Calculated properties

crystal & space group & method & remark & result \\
\hline
monoclinic Al11Mg17Si & Cm, No. 8 & r²SCAN & - & number of electrons in occupied 3p states per Al atom 3.0; barycentre of the filled part of the Al 3p band referenced to the Fermi energy -3.30 eV; number of electrons in occupied 3p states per Si atom 3.5; barycentre of the filled part of the Si 3p band referenced to the Fermi energy -3.58 eV \\
tetragonal Al3Zn4AgBa2 & P-4m2, No. 115 & r²SCAN & - & color coordinate L* 80; a* coordinate in CIELAB color space 2; CIELAB b* (+ yellow, − blue) 4; chroma C* 4 \\
orthorhombic Ni9La2Si & Cmmm, No. 65 & r²SCAN & - & shear modulus of elasticity 62.3 GPa; Young modulus 164 GPa; transverse contraction ratio 0.32; density ρ 8.24 g cm⁻³; bulk modulus −V(∂P/∂V) 148 GPa; universal anisotropic index 0.21 \\
tetragonal In2Ni8P & P4/mmm, No. 123 & r²SCAN & - & N(EF) 0.52 per eV per atom \\
tetragonal Mo2AcSrO8 & I-4m2, No. 119 & r2SCAN+U & - & atomic volume 17 Å3/atom \\
tetragonal Al7NiY2 & I41md, No. 109 & r²SCAN & - & electric field gradient Vzz at Ni 0.52 ×10²¹ V/m²; asymmetry parameter of the electric field gradient at Ni 0.64; Ni NQCC (absolute value) 2.03 MHz; highest pure quadrupole resonance frequency of nickel 1.08 MHz \\
orthorhombic RuFeY2O7 & Imma, No. 74 & HSE & - & highest Fe on-site moment magnitude within atom-centered spheres 4.01 Bohr magnetons; highest Ru on-site moment magnitude within atom-centered spheres 1.63 Bohr magnetons; highest O on-site moment magnitude within atom-centered spheres 0.20 Bohr magnetons \\
orthorhombic Ir2PrB2 & Fddd, No. 70 & r²SCAN & metallic, and in good metals electrons carry most of the heat & ratio of bulk to shear moduli (K/G) 3.42; P-wave velocity VP 4.84 km/s; transverse acoustic velocity 2.22 km/s; mean sound velocity vm 2.50 km/s; θD 301 K; minimal lattice thermal conductivity (k_min) 0.84 W m-1 K-1 \\